Computed values

Task: estimate the PBE result for indium substituting for silicon (In_Si) in SiGe (P-6m2, hexagonal) (1 in every 18 substituted).
Answer: lattice constant a 3.967 Å, c-axis lattice parameter 6.579 Å, ⟨d_NN⟩ (dopant site, 4-fold coordination) 2.578 Å and relative change in volume per atom 1.578 %

Task: estimate the r2SCAN+D3(BJ) result for NbMoSe4 (Cm, monoclinic).
Answer: lattice constant a 12.80 Å, unit-cell edge length b 3.388 Å, c-axis lattice parameter 5.873 Å, ρ_calc 6.658 g/cm3, mean NN distance 2.546 Å and conventional unit-cell parameter β 98.86 degrees